{"compound": "CoRhAg2Cu4", "space_group": "P4/nmm", "method": "DFT (PBEsol)", "cell volume per atom [Å³ per atom]": 12.9}